DFT results

| Crystal | Symmetry | Theory | Calculated least direct gap [eV] |
|---|---|---|---|
| monoclinic Li$_7$Si$_2$NO$_{10}$ | Cm | hybrid DFT (HSE06) | 7.31 |